compound  system  functional  remark  result
CHCHCHCHC adsorbed on Al/Cu-terminated η2-CuAl(001) (axes b < c < a)  -  optB88-vdW//rev-vdW-DF2  the same calculation in rev-vdW-DF2 missed its lab check  energy of formation from CH4(g) and H2(g) 5.93 eV
substitutional O on the N site near the Si3N4 surface covered with SiO2  0.5 Å into the amorphous Si3N4 from interface 2, at a site bonded to 3 Si, Fermi level at the VBM of amorphous Si3N4, against O2 molecules and N2 molecules  HSE06 hybrid DFT  one site in one model; not checked against measurements  E_form(q = +1) -3.80 eV; E_form(q = 0) -1.61 eV; E_form(q = -1) 1.04 eV
interstitial Si near the interface of Si4O5N2 on Si(001)  0.3 Å into the amorphous Si4O5N2 from interface 1, bonded to 1 N + 3 Si at charge +2, bonded to 1 O + 2 Si at charge -2, Fermi level at the VBM of Si, against Si  HISS  one site in one model; includes a wider rearrangement of the stack; a charge may be bound only by the small cell; not checked against measurements  E_form(q = -1) 3.57 eV
H interstitial near the amorphous Al2O3/monolayer MoS2 interface  2.4 Å into the amorphous Al2O3 from interface 1, bonded to 1 O at charge +1, bonded to 1 H at charge -1, Fermi level at the VBM of monolayer MoS2, against H2 molecules  HISS  one site in one model; its depth differs with its charge; not checked against measurements  E_form(q = +1) -2.33 eV